Computed values

a-HfO2 (F coverage: 6.7 nm⁻²), reaction MoOCl4 → MoOCl3* + Cl* (with one of the surface's O pulled off it and onto the Mo in the product's settled form), 1.19 nm² cell | optB88-vdW//r2SCAN+rVV10 (remark: not checked against measurements; one patch of a glass that a learned potential made; the slab has a lower form) | ΔE_rxn (separated reactants → adsorbed products, surface annealed) -1.79 eV
bare TiC(100), reaction Ru(EtCp)2 → C14H17Ru* + H* (by C-H scission; Ru(EtCp)2 = bis(ethylcyclopentadienyl)ruthenium) at a full inhibitor layer of butanethiol (bound by BuSH → C4H9S* + H*; 2.5 per nm²), less one molecule per cell,, 1.21 nm² cell | optB88-vdW//r2SCAN+rVV10 (remark: not checked against measurements) | reaction energy before product desorption, relative to the separated reactants -0.23 eV
clean Co(0001), reaction C4H7O* + H2O → butanal + OH* at a full inhibitor layer of butanal (bound by butanal → C4H7O* + ½ H2; 6.1 per nm²), 1.47 nm² cell | optB88-vdW//r2SCAN+rVV10 (remark: r2SCAN+rVV10 missed its lab check on layers' densities and losses; other bonds change too) | reaction energy between isolated reactants and isolated products 1.04 eV | energy of desorption of the volatile product 0.20 eV
a-SiO2 slab with 4.1 surface OH per nm², reaction O-H* + Ni(dmap)2 → O-Ni(dmap)* + Hdmap (Ni(dmap)2 = bis(1-dimethylamino-2-propoxo)nickel), 1.45 nm² cell | HSE06-D3(BJ)//r2SCAN+rVV10 (remark: not checked against measurements; one patch of a glass that a learned potential made; the slab has a lower form) | reaction energy before product desorption, relative to the separated reactants -2.10 eV | reaction energy between isolated reactants and isolated products -0.78 eV | energy of desorption of the volatile product 1.32 eV
β-Si3N4(0001) (surface groups per nm²: 6.0 Si-H, 6.0 NH), reaction Si-H* + HfCp(NMe2)3 → Si-NMe2* + HfH(C5H5)(NMe2)2 (HfCp(NMe2)3 = (cyclopentadienyl)tris(dimethylamido)hafnium), 1.50 nm² cell | rev-vdW-DF2//r2SCAN+rVV10 (remark: not checked against measurements) | reaction energy before product desorption, relative to the separated reactants -0.48 eV | reaction energy between isolated reactants and isolated products 0.27 eV | energy of desorption of the volatile product 0.76 eV
clean W(110), reaction Mo(cht)(CO)3 → Mo(cht)(CO)2* + CO* (Mo(cht)(CO)3 = tricarbonyl(cycloheptatriene)molybdenum) at a full inhibitor layer of butanal (bound by butanal → C4H7O* + ½ H2; 4.0 per nm²), less one molecule per cell,, 1.48 nm² cell | rev-vdW-DF2//r2SCAN+rVV10 (remark: not checked against measurements; a spectator ligand has slipped on or left its metal; the inhibitors move aside, over an unknown barrier) | reaction energy before product desorption, relative to the separated reactants -2.51 eV
AlN(0001), with NH2 on three in four of the top Al atoms and NH3 on the rest, carrying the product of Mo(PhEt)2 → Mo(PhEt)* + PhEt, reaction Mo(PhEt)* + H2 → MoH(PhEt·H)*, 1.00 nm² cell | optB88-vdW//r2SCAN+rVV10 (remark: not checked against measurements; its electronic state is in doubt; the path runs on past a lower product; the polar slab has an unscreened field; the precursor's own reaction is doubtful; the reference surface relaxed to a lower form) | reaction energy before product desorption, relative to the separated reactants 0.67 eV
disordered RuO2/Ru(0001) with 3.8 OH nm⁻², a stand-in for ruthenium's native oxide, reaction C4H9S* → C4H8 + S* + H* at a full inhibitor layer of butanethiol (bound by BuSH + OH* → C4H9S* + H2O; 3.8 per nm²), 1.57 nm² cell | r2SCAN+rVV10 (remark: this method missed its lab check on layers' densities and losses; one patch of a glass that a learned potential made) | E_rxn, adsorbed final state 0.99 eV | reaction energy ΔE, products fully separated 1.65 eV | energy of desorption of the volatile product 0.66 eV
clean TiN(100) surface, reaction [C2H5S]* + MoCl5 → Cl* + [C2H5S]MoCl4* at a full inhibitor layer of ethanethiol (bound by EtSH → C2H5S* + ½ H2; 5.0 per nm²), 1.78 nm² cell | rev-vdW-DF2//r2SCAN+rVV10 (remark: not checked against measurements; other bonds change too) | reaction energy between isolated reactants and isolated products -0.18 eV
hydroxylated (0001) face of hexagonal La2O3 at an areal OH density of 10.0 nm⁻², reaction MoO2Cl2 → MoO2Cl* + Cl* at a full inhibitor layer of butanethiol (bound by BuSH + OH* → C4H9S* + H2O; 5.8 per nm²), less one molecule per cell,, 1.20 nm² cell | rev-vdW-DF2//r2SCAN+rVV10 (remark: not checked against measurements; in the adsorbed product the ligand only bridges to the surface; the slab has a lower form; the surface has many forms, and lower ones may exist) | reaction energy before product desorption, relative to the separated reactants -0.55 eV
hydroxylated monoclinic ZrO2(-111), with 4.5 bridging OH per nm², reaction Ru(acac)2(CO)2 → RuC12H14O6* (in which its C bonds to the surface's O; Ru(acac)2(CO)2 = bis(acetylacetonato)dicarbonylruthenium), 1.33 nm² cell | HSE06-D3(BJ)//r2SCAN+rVV10 (remark: not checked against measurements) | reaction energy before product desorption, relative to the separated reactants -1.97 eV
Si(100)(2×1) saturated with one NH2/H pair per dimer (all NH2 on one side of the row), reaction Si-H* + RuCp2 → Si-Ru(C5H5)* + CpH (RuCp2 = bis(cyclopentadienyl)ruthenium), 1.18 nm² cell | optB88-vdW//r2SCAN+rVV10 (remark: not checked against measurements) | reaction energy before product desorption, relative to the separated reactants 1.14 eV | reaction energy between isolated reactants and isolated products 1.57 eV | reaction energy from the separated reactants to the separated products, with the surface annealed 1.46 eV | energy of desorption of the volatile product 0.43 eV
clean Cu(111), reaction [C2H4S2]H* + Ru(EtCp)2 → [C2H4S2]Ru(EtCp)* + EtCpH (Ru(EtCp)2 = bis(ethylcyclopentadienyl)ruthenium) at a full inhibitor layer of 1,2-ethanedithiol (bound by ethanedithiol → C2H5S2* + ½ H2; 6.1 per nm²), less one molecule per cell,, 1.48 nm² cell | rev-vdW-DF2//r2SCAN+rVV10 (remark: not checked against measurements; the reference layer relaxed to a lower form) | reaction energy before product desorption, relative to the separated reactants -0.42 eV | reaction energy between isolated reactants and isolated products 1.58 eV
hydroxylated wurtzite ZnO(0001), with 5.6 bridging OH per nm², reaction [C6H6N]* + MoCl5 → Cl* + [C6H6N]MoCl4 at a full inhibitor layer of aniline (bound by aniline + OH* → C6H6N* + H2O; 4.9 per nm²), less one molecule per cell,, 1.44 nm² cell | optB88-vdW//r2SCAN+rVV10 (remark: not checked against measurements; other bonds change too; the polar slab has an unscreened field; the reference layer relaxed to a lower form) | reaction energy between isolated reactants and isolated products -0.26 eV
hydrogen-terminated 4H-SiC(0001) surface with one H bonded to each topmost Si, reaction Mo(PhEt)2 → Mo(PhEt)* + PhEt (Mo(PhEt)2 = bis(ethylbenzene)molybdenum), 0.98 nm² cell | r2SCAN+rVV10 (remark: not checked against measurements; a structure isn't fully relaxed; on the hexagonally stacked one of this polytype's two terraces; the gaseous product is hardly bound there) | reaction energy before product desorption, relative to the separated reactants 1.10 eV
amorphous Ta2O5 with 4.7 OH per nm², reaction O-H* + MoCp2H2 → O-MoH(C5H5)2* + H2 (MoCp2H2 = bis(cyclopentadienyl)dihydridomolybdenum), 1.27 nm² cell | ωB97M-V//r2SCAN+rVV10 (remark: not checked against measurements; a structure isn't fully relaxed; one patch of a glass that a learned potential made; the slab has a lower form) | reaction energy before product desorption, relative to the separated reactants -1.17 eV | reaction energy between isolated reactants and isolated products -1.08 eV | energy of desorption of the volatile product 0.09 eV